Calculated properties

CsBaHgF₆ (space group No. 74) by DFT (r2SCAN) → Hg–F nearest-neighbor distance 2.08 angstrom, Ba–F nearest-neighbor distance 2.54 angstrom, Cs–F nearest-neighbor distance 2.94 angstrom
La2Ir2Sn (space group Immm) by DFT (r2SCAN) → closest Ir–Ir contact distance 2.58 angstrom, Ir–Sn nearest-neighbor distance 2.80 angstrom, La–Ir nearest-neighbor distance 3.11 angstrom